A hafnium–vacancy defect pair (Hf_In–V_Ga) in InGaZnO4 [No. 10] (alloy with ordered site occupancy) was studied in r2SCAN meta-GGA (remark: Hf_In–v_Ga can rearrange into a lower defect; v_Ga(-2) can rearrange into a lower defect; v_Ga can rearrange into a lower defect), where its binding energy (Hf_In^• + V_Ga′′ -> (Hf_In–V_Ga)′, positive if bound) equals 0.83 eV. Within r2SCAN meta-GGA, the neutral lanthanum vacancy in LaIrSi3 [No. 107] (La-rich regime) is found to have an E_f (unrelaxed) of 4.96 eV and a total magnetic moment change ΔM of 0.0 μB. Within r2SCAN meta-GGA, the (10-1) facet of Ca2AlSbO6 [No. 14] (terminated by 2 O, with O beneath) is found to have a surface energy σ of 1.63 J m⁻². The (001) facet of IrGa3 [No. 136] (Ga-terminated, with a half-occupied layer of Ga and IrGa beneath, from the bulk band edges) was studied in r2SCAN meta-GGA, where its valence band maximum below the vacuum level equals 4.27 eV. Be on Ga's site next to a vacancy of N in wurtzite GaN [P63mc] was studied in HSE06 hybrid DFT, where its (2+/0) transition level above the valence band equals 1.00 eV and its (2+/0) transition level below the conduction band equals 2.20 eV. Within DD-RSH-CAM, O vacancy in fergusonite LuNbO4 [C2/c] (site 8f at 0.25 0.03 0.79) (remark: further charges may be stable) is found to have a (2+/1+) double donor level above the valence band of 3.98 eV, a (2+/1+) double donor level below the conduction band of 2.32 eV, a (1+/0) donor level above the valence band of 4.62 eV, a (1+/0) donor level below the conduction band of 1.68 eV, a (0/1-) acceptor level above the valence band of 5.42 eV and a (0/1-) acceptor level below the conduction band of 0.88 eV. Sr2Ru7O18 [No. 2] was studied in r2SCAN meta-GGA, where its cell volume per atom equals 11.7 Å^3/atom. Within r²SCAN+rVV10 with HSE06 band edges, Ag on K's site in K2AgSbS4 [Pnn2] (site 2a at 0 0 0, in the growth that favours it most) (remark: further charges may be stable) is found to have a formation energy E_f of the defect with charge 0 for a Fermi level at the top of the valence band of 0.62 eV, a formation energy E_f of the defect with charge -1 for a Fermi level at the top of the valence band of 2.44 eV and a formation energy E_f of the defect with charge -2 for a Fermi level at the top of the valence band of 4.07 eV. Within r²SCAN with HSE06 band edges, substitutional nitrogen on the oxygen site in Ag2BiO3 [No. 34] (Wyckoff 4c, x = 0.2, y = 0.82, z = 0.82, at equilibrium with the competing phases the host would decompose into) is found to have a defect formation enthalpy with the Fermi energy at midgap of 4.47 eV. Within HSE06 hybrid DFT, the (041) surface of Sr2SnS5 [P21212] (ending in 2 S (out of SnS5) over Sr4S3, 2 S, SnS3 (out of SnS5) and Sn, from the bulk band edges) is found to have an E_vac − E_CBM of 4.06 eV. Within r²SCAN+rVV10, the (103) facet of Sr4Bi2O [No. 139] (terminated by a half-occupied layer of Sr, with Bi beneath) is found to have a surface energy σ of 0.81 J m⁻². The (001) facet of Ag2NiO2 [No. 12] (Ag-terminated, with O beneath) was studied in r2SCAN meta-GGA, where its direction-averaged surface stress (tensile positive) equals 2.3 N/m. NiPS [No. 198] was studied in r2SCAN meta-GGA, where its ΔE_f equals -0.42 eV atom⁻¹. Be on Ga's site next to a vacancy of As in CuAu-I ordered InGaAs2 [P-4m2] (an ordered alloy) was studied in r2SCAN meta-GGA, where its binding energy (Be_Ga′ + V_As^• -> (Be_Ga–V_As)^×, positive if bound) equals 0.60 eV. The interchange of one N atom and one W atom in W5N6 [No. 193] (charge: 0) was studied in r2SCAN meta-GGA (remark: ends as another defect, in which an exchanged atom lies far from the site that it was given), where its total energy change on exchanging the positions of two nearby atoms equals 7.04 eV. Within HSE06 hybrid DFT, a germanium–hafnium defect pair (Ge_La–Hf_La) in A-type La2O3 (remark: the host may rearrange around Ge_La–Hf_La(0); a level of Hf_La(0) may be missing) is found to have a binding energy (neutral pair from neutral constituents, positive if bound) of 2.67 eV. Within r2SCAN meta-GGA, the (001) facet of BaC8 [No. 70] (terminated by a half-occupied layer of Ba, with 8 C beneath) is found to have a Ba surface-atom displacement along the outward normal, referenced to the slab center of -0.10 angstrom. Within r²SCAN+rVV10 with HSE06 band edges, Ca vacancy in anti-Ruddlesden-Popper Ca4Sb2O [I4/mmm] (site 4c at 0 0.5 0, in the growth that favours it most) is found to have a defect formation enthalpy with the Fermi energy at midgap of 0.50 eV. Within PBE0, a carbon–magnesium defect pair (C_O–Mg_Hf) in monoclinic HfO2 [No. 14] is found to have a (2+/1+) double donor level above the valence band of 3.83 eV, a (1+/0) donor level above the valence band of 3.91 eV, a (0/2-) transition level above the valence band of 4.11 eV and a (2-/4-) transition level above the valence band of 4.30 eV. N on O's site in Na2PdO2 [Immm] was studied in HSE06 hybrid DFT, where its (0/1-) acceptor level above the valence band equals 2.06 eV and its (0/1-) acceptor level below the conduction band equals 1.05 eV. Within r²SCAN+rVV10 with HSE06 band edges, the tellurium vacancy in tetradymite-type Sb2Te2Se [No. 166] (in the growth environment that most promotes this defect) (remark: further charges may be stable) is found to have a formation energy E_f of the defect with charge +2 for a Fermi level at the top of the valence band of 0.99 eV and a formation energy E_f of the defect with charge 0 for a Fermi level at the top of the valence band of 1.34 eV. The (0001) facet of BaTa2V2O11 [No. 166] (terminated by a half-occupied layer of Ba, with O beneath, from the bulk band edges) was studied in r2SCAN meta-GGA, where its valence band maximum below the vacuum level equals 5.64 eV. Within r²SCAN+rVV10, the (210) surface of rock-salt HgTe [Fm-3m] (ending in HgTe over HgTe) is found to have a Hg surface-atom displacement along the outward normal, referenced to the slab center of -0.23 angstrom and a Te surface-atom displacement along the outward normal, referenced to the slab center of 0.07 angstrom. Within r2SCAN meta-GGA, the (100) facet of orthorhombic perovskite SrPbO3 (terminated by 2 O, with SrO beneath, from the bulk band edges) is found to have a valence band maximum below the vacuum level of 6.66 eV.